Calculated properties

Compound	Symmetry	Theory	Bulk elastic modulus [GPa]
Pb2CdSSe2	Cmc2_1, orthorhombic	PET-MAD-S 1.6 (machine-learned potential)	22